Calculated properties

* Pt6PbAl (space group P4/mmm): DFT (PBEsol) reflectance at 589 nm 62.54 %, refractive index at 589 nm 4.606, extinction coefficient at 589 nm 4.214, refractive index at 193 nm 1.800, extinction coefficient at 193 nm 1.940
* Zr3NiIrPdAl3 (space group P-6): DFT (PBEsol) reflectance at 589 nm 61.42 %, refractive index at 589 nm 3.584, extinction coefficient at 589 nm 4.019, refractive index at 193 nm 1.363, extinction coefficient at 193 nm 2.086
* TaNb3SeS11 (space group No. 6): rev-vdW-DF2 reflectance at 589 nm 45.70 %, refractive index at 589 nm 4.322, extinction coefficient at 589 nm 1.874, refractive index at 193 nm 1.498, extinction coefficient at 193 nm 2.240
* WPt3Ag2 (space group No. 123): DFT (PBEsol) reflectance at 589 nm 59.95 %, refractive index at 589 nm 3.073, extinction coefficient at 589 nm 3.755, refractive index at 193 nm 1.474, extinction coefficient at 193 nm 1.820